First-principles data

the reaction Rh(EtCp)* + O* → Rh* + cyclo[C(CH2CH3)(O)CHCHCHCH]* on Rh(211)
functional: rev-vdW-DF2
remark: this method missed its lab check; the saddle is only one stage's, and another may be higher; DFT didn't follow the whole path
ETS − EIS, with the reactants adsorbed separately as the initial state: 2.08 eV

CHCHCHCHCCH adsorbed on Al-terminated θ-CuAl2(001)
functional: r²SCAN+rVV10//rev-vdW-DF2
remark: the same calculation in rev-vdW-DF2 missed its lab check
formation energy w.r.t. CH4(g) + H2(g): 6.86 eV

bixbyite In2O3 (Ia-3), point defect V_In, charge -2, spin 1/2, on the In site with 6 O at a mean 2.19 Å, about C1 symmetry, nucleus: In with 6 O at 2.11 to 2.24 Å, 2.23 Å from the atom with the most spin
functional: HSE
remark: this charge is never the stable one; the isotropic part lacks core polarization
¹¹⁵In isotropic hyperfine constant: -142 MHz
¹¹⁵In dipolar hyperfine coupling T (A∥ = A_iso + 2T): 0.58 MHz

Os (P63/mmc), free-standing 0.81 nm diameter [2-1-10] nanowire, 10 atoms per repeat, 300 K, current along the wire
functional: RPBE on rescaled r²SCAN geometries
remark: not checked against measurements; functionals differ widely on its moments; its moments gain little, and may vanish with more k-points
G_ball: 10.4 G₀
G_ballistic/A: 1.54 ×10¹⁵ S/m²
ballistic conductance per unit area relative to bulk: 1.32
σ/σ_bulk in the constant relaxation time approximation with τ = τ_bulk: 0.640

electron-induced heterolytic dissociation Mo(C2H4)(CO) → Mo(CO)⁻ + C2H4⁺ in the gas phase
functional: PBE0-D3(BJ)//ωB97X-D3(BJ)
remark: not checked against measurements; a ground state's spin is unsure
thermodynamic threshold energy at 0 K: 11.13 eV

CF3 on NH-covered TiN(111) (θ = 1 ML NH, next-layer N sites), molecularly adsorbed at 1.08 per nm²
functional: rev-vdW-DF2
remark: not checked against measurements; an idealized termination; a bond of the surface opens
adsorption energy, negative when adsorption is favourable: -2.45 eV

wurtzite ZnO, 180° DW, (11-20) wall plane, V_O at the wall, armchair polarity inversion boundary, +2 charge state, one defect for every 116 Å² of boundary
functional: LDA on r²SCAN+rVV10 geometries
remark: not checked against measurements; uncorrected for its images' field, which can attract the wall
binding energy of the defect to the domain wall, positive for attraction: 0.192 eV
absolute energy difference between the two domains: 0.000 eV

lone antimony atom on a free-standing one-layer 1H-MoS2 membrane with a top-side S vacancy dimer, adsorption from the upper side, relaxed
functional: r²SCAN+rVV10
remark: this method missed its lab check
vertical displacement from the sheet midplane, upward positive: 2.07 Å